formula  case  method  remark  result
methylated amorphous SiO2 with 2.8 Si-CH3/nm² and 1.4 OH/nm² (model of SiOCH)  reaction O-[C6H15Si]* + Ru(EtCp)2 → O-Ru(EtCp)* + [C6H15Si]EtCp (Ru(EtCp)2 = bis(ethylcyclopentadienyl)ruthenium) at a full inhibitor layer of (tert-butyl)(dimethylamino)dimethylsilane (bound by SiMe2(tBu)(NMe2) + H* → SiC6H15* + C2H7N; 0.7 per nm²), 1.45 nm² periodic slab, gas held at 10 Pa  transition-state theory on ωB97M-V//r2SCAN+rVV10  not checked against measurements; a structure isn't fully relaxed; from a constrained structure, not a true saddle; one patch of a glass that a learned potential made; the final products' energy is unknown; the slab may have a lower form; with estimated vibrations  lg(r_net / s⁻¹) per site, competing pathways excluded, T = 150 °C -30.5; lg(r_net / s⁻¹) per site, competing pathways excluded, T = 250 °C -24.9; lg(r_net / s⁻¹) per site, competing pathways excluded, T = 350 °C -21.1
sapphire (Al2O3)  pair made of C on the Al site and a missing Al atom, charge +2, spin 2, about C1 symmetry, nucleus: Al with 6 O at 1.89 to 1.94 Å, part of the defect, 3.69 Å from the atom with the most spin  PBEsol on HSE06 geometries  the ground state is unsure; the isotropic part lacks core polarization  ²⁷Al Fermi contact coupling A_iso -0.33 MHz; b(²⁷Al) = (A∥ − A_iso)/2 0.15 MHz